Relaxed structures from a DFT study of an N vacancy near the interface of Si3N4 on GaN(1-100)

They can include metastable forms and reference structures, such as a clean host or a free molecule. Learned potentials proposed many of the starting structures, and made any amorphous part.

A periodic cell (Ga160H36N299Si100, charge +2, net moment 1 μB), relaxed in HSE06:
595
Lattice="12.7344 10.3688 0 -12.7344 10.3688 0 -0.7444 -0.0573 24.4299" pbc="T T T"
Ga -7.722 12.929 0.134
Ga -4.859 12.967 0.432
Ga 7.766 12.96 0.448
Ga -1.856 2.444 0.52
N 4.561 4.446 0.487
Ga -1.772 12.804 0.516
Ga 4.68 12.788 0.452
N 4.554 14.845 0.527
Ga 1.267 2.614 0.583
N -11.322 9.615 0.62
N 1.427 9.598 0.612
N -1.915 4.458 0.747
N -5.051 4.608 0.696
N 1.273 4.578 0.706
N -1.888 9.693 0.687
N 10.837 9.686 0.703
Ga 1.47 12.894 0.657
N -1.905 14.823 0.747
N -5.034 14.97 0.694
N 1.295 14.962 0.691
N -8.006 9.727 0.837
Ga -8.163 7.734 0.926
Ga -1.902 7.731 0.925
Ga 1.281 7.688 0.921
Ga 4.551 7.754 0.927
N 4.731 9.689 0.856
Ga 1.251 18.024 0.89
Ga -1.908 18.088 0.931
Ga -5.014 7.713 0.955
Ga 7.712 7.715 0.956
N -4.971 9.658 0.97
N 7.76 9.65 0.977
Ga -0.192 10.334 1.519
Ga 12.511 10.324 1.54
N -3.38 12.313 1.54
N -6.497 12.373 1.525
N -0.226 1.916 1.56
Ga 2.945 5.119 1.574
Ga -9.727 10.081 1.649
Ga 3.03 10.344 1.636
N -0.185 12.289 1.553
N 3.092 12.303 1.599
N 9.315 12.315 1.551
N 6.244 12.361 1.582
Ga 2.953 15.51 1.576
Ga -3.468 5.14 1.738
Ga 6.127 5.141 1.687
Ga -0.323 5.161 1.705
N 2.915 7.06 1.748
Ga -3.375 10.372 1.733
Ga 9.339 10.376 1.742
Ga -3.446 15.51 1.741
Ga -0.296 15.507 1.693
Ga 6.103 15.495 1.688
N -6.626 7.072 1.837
N -0.32 7.108 1.845
N 6.098 7.062 1.831
Ga -6.511 10.432 1.784
Ga 6.215 10.424 1.796
N 2.91 17.488 1.752
N -3.451 7.079 1.875
N -3.459 17.444 1.877
N -0.327 17.467 1.85
N 2.957 4.495 3.433
N -0.212 9.721 3.418
Ga -3.397 12.926 3.447
Ga -0.217 12.907 3.437
Ga 3.017 12.933 3.447
Ga -6.568 12.953 3.431
N 2.965 14.894 3.437
N -0.22 20.085 3.425
Ga -0.25 2.551 3.452
N -3.437 4.499 3.545
N -0.256 4.494 3.513
N -9.771 9.691 3.498
N -3.384 9.717 3.547
N 2.971 9.695 3.466
Ga 6.172 12.941 3.459
Ga 9.318 12.927 3.453
N -6.616 14.879 3.498
N -3.435 14.864 3.544
N -0.249 14.86 3.51
N 6.123 14.882 3.509
Ga 2.953 2.582 3.596
Ga 2.934 7.736 3.569
Ga -6.605 7.751 3.623
Ga -3.427 7.752 3.648
Ga -0.264 7.767 3.622
Ga 6.124 7.754 3.62
N -6.577 9.725 3.57
N 6.159 9.713 3.585
N 9.344 9.713 3.555
Ga -0.269 18.118 3.624
Ga 2.928 18.062 3.595
Ga 9.303 7.75 3.65
N -1.817 1.924 4.395
N 1.35 1.917 4.395
Ga 1.343 5.153 4.416
Ga 4.54 5.161 4.434
Ga -11.389 10.329 4.404
Ga -8.178 10.338 4.449
Ga -1.776 10.347 4.425
Ga 1.373 10.35 4.382
Ga 10.942 10.343 4.435
Ga 4.545 10.351 4.443
N -8.167 12.294 4.375
N -4.997 12.304 4.385
N -1.806 12.295 4.388
N 1.395 12.303 4.367
N 4.582 12.303 4.41
N 7.748 12.302 4.415
Ga 1.361 15.499 4.412
Ga 4.534 15.518 4.438
Ga -1.843 5.146 4.471
Ga -5.025 5.155 4.468
N -8.209 7.109 4.497
N -5.026 7.108 4.526
N -1.836 7.1 4.531
N 1.348 7.099 4.476
N 4.516 7.104 4.488
N 7.703 7.102 4.525
Ga -4.975 10.354 4.468
Ga 7.751 10.353 4.478
Ga -5.018 15.524 4.465
Ga -1.829 15.508 4.466
N -1.842 17.465 4.534
N 1.339 17.463 4.489
N -11.369 9.697 6.235
N 1.371 9.702 6.223
Ga 1.381 12.926 6.24
Ga -1.816 2.553 6.27
Ga 1.36 2.563 6.282
N -5.017 4.515 6.292
N -1.83 4.503 6.297
N 1.372 4.51 6.252
N 4.543 4.517 6.262
Ga -8.197 7.748 6.33
Ga -5.017 7.748 6.347
Ga -1.833 7.74 6.348
Ga 1.358 7.745 6.308
Ga 7.714 7.747 6.346
Ga 4.535 7.754 6.321
N -8.197 9.71 6.266
N -4.989 9.705 6.276
N -1.787 9.698 6.258
N 4.538 9.708 6.266
N 7.745 9.701 6.285
N 10.944 9.695 6.265
Ga -8.168 12.941 6.278
Ga -4.992 12.935 6.262
Ga -1.804 12.921 6.26
Ga 4.566 12.938 6.267
Ga 7.739 12.935 6.277
N -5.019 14.88 6.286
N -1.828 14.871 6.294
N 1.375 14.879 6.256
N 4.547 14.891 6.272
Ga 1.354 18.102 6.318
Ga -1.836 18.103 6.351
N -0.216 1.913 7.198
Ga -3.43 5.141 7.234
Ga -0.226 5.138 7.205
Ga 2.958 5.157 7.209
Ga 6.134 5.16 7.225
N -6.612 7.115 7.245
N -3.432 7.095 7.245
N -0.229 7.091 7.217
N 2.945 7.107 7.218
N 6.118 7.111 7.241
Ga -9.791 10.341 7.185
Ga -6.588 10.35 7.169
Ga -3.385 10.336 7.173
Ga -0.199 10.332 7.19
Ga 2.945 10.347 7.18
Ga 9.344 10.335 7.181
Ga 6.141 10.354 7.17
N -9.769 12.3 7.18
N -6.586 12.306 7.195
N -3.399 12.291 7.183
N -0.203 12.286 7.184
N 2.968 12.302 7.184
N 6.149 12.309 7.21
N 9.335 12.289 7.197
Ga -3.427 15.507 7.229
Ga -0.221 15.499 7.202
Ga 2.96 15.52 7.21
Ga 6.133 15.527 7.23
N -3.436 17.46 7.246
N -0.233 17.457 7.223
N 2.945 17.477 7.223
Ga -0.208 20.694 7.202
N -0.214 4.484 9.033
N 2.979 4.529 9.047
Ga -0.246 7.724 9.048
Ga 2.948 7.755 9.049
N -9.779 9.71 9.009
N -6.588 9.723 8.973
N -3.393 9.679 8.978
N -0.185 9.68 9.021
N 2.956 9.71 9.007
N 6.146 9.722 8.975
N 9.34 9.677 8.985
Ga -3.393 12.919 9.047
Ga -9.758 12.95 9.043
Ga 2.977 12.95 9.038
N -0.213 14.853 9.033
N -0.187 20.046 9.029
Ga -0.202 2.533 9.066
Ga -3.396 2.55 9.058
N -3.444 4.498 9.067
Ga -3.452 7.724 9.082
Ga -9.787 7.751 9.054
Ga -6.605 7.766 9.083
Ga 6.127 7.767 9.079
Ga -0.195 12.901 9.051
Ga -6.575 12.959 9.068
Ga 6.157 12.959 9.072
N -6.595 14.901 9.056
N -3.445 14.866 9.062
N 2.98 14.9 9.052
N 6.142 14.903 9.063
Ga -3.454 18.091 9.083
Ga -0.248 18.089 9.053
N -1.846 7.046 9.94
N 1.348 7.091 9.946
Ga -4.981 10.348 9.872
Ga -1.802 10.288 9.908
Ga 7.751 10.348 9.876
Ga 10.928 10.285 9.917
Ga -8.171 10.398 9.874
Ga 4.562 10.4 9.873
N -1.848 17.414 9.943
N 1.347 17.46 9.95
N -1.794 1.873 9.976
N 1.414 1.906 9.993
Ga -1.828 5.093 9.956
Ga 1.374 5.132 9.966
Ga -5.029 5.153 10.05
Ga 4.572 5.175 10.016
N -8.205 7.127 9.985
N -5.043 7.105 10.039
N 4.529 7.126 9.981
N 7.688 7.103 10.037
Ga -11.342 10.319 9.998
Ga 1.394 10.321 9.994
N -1.791 12.244 9.964
N -4.978 12.312 9.989
N 1.414 12.276 9.992
N 7.756 12.312 9.999
N -8.184 12.358 10.004
N 4.549 12.359 10.008
Ga -5.029 15.521 10.044
Ga -1.827 15.46 9.952
Ga 1.374 15.499 9.966
Ga 4.572 15.542 10.019
N -4.977 9.683 11.635
N 7.757 9.682 11.639
N -8.122 9.778 11.642
N 4.613 9.778 11.642
N -1.787 9.586 11.685
N 10.945 9.584 11.693
Ga -1.764 2.456 11.836
Ga 1.457 2.522 11.842
N -1.834 4.398 11.757
N 1.404 4.466 11.785
Ga -1.902 7.643 11.766
Ga 1.294 7.734 11.755
Ga -8.251 7.822 11.79
Ga 4.484 7.823 11.785
Ga -1.76 12.827 11.826
Ga 1.458 12.892 11.839
N -1.833 14.769 11.754
N 1.404 14.837 11.786
Ga -1.902 18.011 11.769
Ga 1.295 18.102 11.758
N -5.077 4.546 11.909
N 4.608 4.616 11.878
Ga -5.082 7.761 11.9
Ga 7.651 7.761 11.898
N -11.302 9.691 11.856
N 1.432 9.692 11.853
Ga -8.17 13.039 11.875
Ga -4.937 12.963 11.857
Ga 4.563 13.039 11.876
Ga 7.795 12.962 11.865
N -5.077 14.915 11.904
N 4.607 14.986 11.883
Ga -6.509 10.413 12.543
Ga 6.224 10.414 12.545
N -0.301 6.961 12.636
Ga -3.374 10.147 12.615
Ga 9.356 10.144 12.624
N -6.562 12.334 12.643
N 6.17 12.334 12.648
N -0.3 17.332 12.641
Ga -0.237 4.961 12.712
N 2.854 7.099 12.701
Ga -0.23 10.247 12.748
Ga -0.236 15.333 12.71
N 2.853 17.47 12.709
N -0.097 1.85 12.756
Ga -3.404 4.957 12.794
Ga 2.943 5.166 12.761
N -3.464 6.939 12.766
Ga -12.965 10.244 12.751
Ga -9.597 10.332 12.768
Ga 3.137 10.334 12.767
N -3.353 12.107 12.783
N 9.379 12.104 12.794
N -0.097 12.223 12.753
Ga -3.403 15.328 12.789
Ga 2.942 15.535 12.765
N -3.466 17.311 12.766
N -6.733 7.37 12.935
N 6 7.369 12.932
Ga -6.616 5.3 13.043
Ga 6.12 5.301 13.04
N -9.702 12.297 12.981
N 3.033 12.298 12.981
H -6.568 12.51 13.647
H 6.161 12.509 13.653
N -8.887 9.164 14.138
N 3.846 9.162 14.134
H -0.769 9.868 14.136
H -0.771 20.24 14.141
Si -10.062 7.983 14.233
Si 2.675 7.979 14.225
N -3.766 9.197 14.196
N 8.962 9.198 14.208
Si -0.297 7.421 14.303
Si -0.295 17.796 14.307
N -3.43 3.882 14.376
N -0.307 4.045 14.355
N 3.174 4.349 14.412
Si -3.455 7.541 14.443
Si -7.275 8.553 14.352
Si 5.459 8.553 14.351
N -6.359 9.968 14.368
N 6.373 9.97 14.371
N -3.427 14.254 14.371
N -0.302 14.421 14.355
N 3.172 14.719 14.416
Si -3.456 17.912 14.443
Si -3.152 2.192 14.514
Si -0.106 2.385 14.461
Si -3.148 12.564 14.502
Si -0.103 12.759 14.459
N 1.062 8.446 14.614
Si -9.824 13.037 14.649
N 1.06 18.826 14.622
Si 2.913 13.037 14.65
N -1.853 7.506 14.965
N -6.713 15.37 14.989
N 6.018 15.37 14.992
N -1.853 17.881 14.964
N -1.566 1.776 15.125
N -1.564 12.149 15.117
Si -4.85 10.039 15.175
Si 7.878 10.042 15.187
N 1.402 2.154 15.4
N 0.287 6.29 15.43
N 1.403 12.52 15.396
N 0.287 16.672 15.441
H -1.561 0.85 15.534
Si 4.479 4.428 15.522
N -4.309 6.318 15.49
H -1.558 11.225 15.528
Si 4.475 14.799 15.528
N -4.308 16.69 15.489
N -4.144 11.597 15.616
N 8.586 11.599 15.632
N 2.882 7.148 15.688
N 2.876 17.527 15.699
N -7.155 7.58 15.756
N 5.581 7.579 15.751
N -8.467 13.03 15.809
N 4.27 13.032 15.812
Si -3.552 4.683 15.86
Si -0.361 4.826 15.853
H -1.796 7.263 15.946
Si -3.548 15.055 15.855
Si -0.358 15.203 15.852
H -1.796 17.648 15.947
Si -5.972 6.306 16.028
Si 6.764 6.31 16.025
Si 1.28 7.448 16.092
Si 1.276 17.832 16.107
N -1.955 4.846 16.524
N -5.027 9.035 16.532
N 7.694 9.049 16.55
H -5.399 13.893 16.47
H 7.33 13.89 16.458
N -1.953 15.234 16.519
Si -8.535 7.126 16.692
Si 4.202 7.12 16.687
H -6 8.78 16.666
H 6.722 8.791 16.68
N -4.481 3.561 16.886
N -10.51 10.488 16.907
N 2.23 10.483 16.898
N -4.469 13.926 16.882
N 4.27 5.378 16.985
N 4.265 15.752 16.988
Si 1.619 1.765 17.139
H 1.573 4.882 17.13
Si 1.62 12.127 17.134
H 1.582 15.241 17.118
N 0.639 4.507 17.244
N 0.644 14.874 17.236
Si -4.071 12.247 17.278
Si 8.65 12.255 17.297
Si -8.311 12.619 17.468
Si 4.42 12.618 17.474
N 0.805 8.024 17.571
H -2.811 9.768 17.575
H 9.908 9.787 17.595
N 0.807 18.406 17.593
N -6.119 6.258 17.892
N 6.619 6.265 17.89
Si -4.188 9.458 17.931
Si -11.695 9.739 17.874
Si 1.042 9.724 17.854
N -0.686 9.944 17.944
Si 8.53 9.475 17.951
N -7.948 10.981 18.028
N 4.781 10.978 18.032
N -0.689 20.321 17.968
Si -1.855 5.328 18.134
N -8.894 8.118 18.079
N 3.85 8.104 18.076
Si 3.433 9.849 18.096
Si -9.305 9.861 18.101
N -9.885 12.895 18.148
N 2.845 12.895 18.142
Si -1.856 15.715 18.13
Si 5.384 5.099 18.24
N -7.103 13.666 18.225
Si 5.371 15.469 18.249
N 0.242 1.999 18.28
N -2.638 2.117 18.29
N -1.811 7.022 18.316
N -4.982 11.029 18.279
N 7.737 11.043 18.31
N 0.24 12.365 18.267
N -2.629 12.478 18.272
N 5.609 13.669 18.251
N -1.801 17.406 18.34
Si -0.644 8.21 18.466
Si -0.635 18.592 18.501
Si -1.238 1.058 18.711
Si 0.374 3.697 18.728
Si -1.229 11.416 18.699
Si 0.372 14.063 18.716
H 2.344 6.189 18.872
H 2.327 16.571 18.873
N -3.387 5.125 18.985
N -4.262 8.071 18.951
N 8.468 8.078 18.962
Si -6.507 10.638 18.989
Si 6.207 10.654 19.026
N -3.389 15.505 18.977
N 2.095 9.852 19.235
N -1.154 14.58 19.24
N -1.15 4.206 19.263
Si -5.865 7.505 19.256
Si 6.863 7.515 19.266
N -10.636 9.886 19.253
Si -2.763 3.516 19.422
Si -3.187 6.836 19.385
Si 3.433 7.005 19.405
N -6.678 9.004 19.385
N 6.047 9.013 19.407
Si -2.768 13.885 19.394
Si -3.19 17.212 19.391
Si 3.413 17.392 19.402
N 4.78 5.857 19.701
N 4.765 16.249 19.701
Si 2.772 2.895 19.861
N 1.569 4.164 19.929
H -5.214 4.336 19.882
Si -6.919 13.143 19.882
Si 5.782 13.155 19.918
Si 2.758 13.259 19.856
N 1.566 14.539 19.916
H -5.22 14.736 19.89
N -0.14 8.37 20.077
H -7.404 8.929 20.09
H 5.338 8.935 20.129
N -0.125 18.778 20.115
N -1.677 10.833 20.36
N 11.055 10.856 20.377
Si 1.488 8.928 20.507
Si -11.237 8.984 20.545
N -6.672 11.545 20.476
N 5.997 11.555 20.512
N -8.398 13.632 20.494
N 4.301 13.67 20.521
N -5.773 14.225 20.581
N 6.972 14.204 20.584
N 2.833 7.84 20.807
N -9.916 7.861 20.811
N -3.278 13.198 20.921
H -0.652 13.698 20.928
N -3.254 2.841 20.961
H -0.588 3.265 21.003
N -2.756 6.885 21.009
N -5.837 7.217 20.989
N 6.884 7.23 20.999
N -10.568 12.204 21.046
N 2.108 12.179 20.988
N -2.761 17.256 21.015
Si 4.802 4.797 21.092
Si 4.768 15.208 21.102
H -2.047 6.178 21.214
Si -0.854 9.511 21.159
H -2.05 16.551 21.22
Si -0.857 19.912 21.186
H -5.675 6.262 21.268
H 7.064 6.279 21.281
H 2.731 11.458 21.317
H -9.872 11.582 21.431
Si 1.758 4.992 21.46
Si -2.109 12.077 21.55
Si 1.746 15.343 21.453
Si -2.102 1.711 21.585
N -0.636 12.911 21.567
N -0.596 2.495 21.669
N 0.703 9.778 21.804
N -12.042 9.866 21.839
N 3.365 5.216 21.854
Si -4.696 13.609 21.858
Si 8.029 13.602 21.877
N 3.342 15.674 21.868
Si 0.961 12.677 22.145
Si 1.028 2.335 22.202
Si -6.779 11.347 22.231
Si 5.885 11.385 22.295
N 1.171 6.404 22.35
Si -2.942 7.829 22.381
Si -5.778 8.247 22.425
Si 6.936 8.269 22.435
N 1.142 16.742 22.356
Si -2.949 18.198 22.388
H -1.156 3.911 22.478
Si 2.622 7.472 22.491
N -1.751 9.062 22.526
H -1.166 14.264 22.454
Si 2.636 17.754 22.47
N -1.757 19.437 22.539
N -4.214 9.029 22.643
N -6.974 9.576 22.65
N 1.232 3.947 22.688
N 8.515 9.028 22.658
N 5.744 9.592 22.672
N 1.246 14.272 22.66
N -7.156 15.196 22.692
N 5.568 15.22 22.678
N -4.291 4.604 22.86
N -1.281 4.854 22.864
N -5.596 12.465 22.89
N 7.118 12.476 22.908
N -4.283 14.968 22.856
N -1.276 15.202 22.866
N -10.038 9.171 23.104
N 2.691 9.185 23.107
N -8.269 11.609 23.184
N -2.597 11.691 23.191
N 10.133 11.685 23.22
N 4.435 11.626 23.311
Si 0.323 5.239 23.413
Si 4.074 5.318 23.398
Si -2.896 10.02 23.378
Si 9.824 10.015 23.396
Si -11.476 10.087 23.406
Si 1.216 10.076 23.379
Si 0.337 15.533 23.414
Si 4.076 15.665 23.435
Si -5.748 5.329 23.518
Si -8.536 9.91 23.486
Si 4.189 9.927 23.532
Si -5.735 15.703 23.516
Si -2.788 5.163 23.573
N -5.839 7.026 23.642
N 6.888 7.027 23.641
N 1.02 11.751 23.562
Si -2.776 15.524 23.576
N -2.838 6.824 23.73
N -8.981 6.931 23.685
N 3.735 6.931 23.677
N -11.516 11.805 23.676
N -2.839 17.186 23.732
H 0.009 17.255 24.021
H -0.007 6.768 24.109
H -5.759 9.85 24.413
H 6.954 9.851 24.423
